Crystal	Space group	System	Functional	Peak magnitude of ΔS_M for μ₀ΔH = 5 T [J/(kg K)]	Volumetric ΔS_max magnitude (0–5 T) [mJ/(cm³ K)]
gadolinium chromate(V)	#141	couplings: orders-hse06, transition: Curie, tesla: 5	classical Monte Carlo in a field (on HSE06's couplings and r2SCAN+U's moments)	40.0	222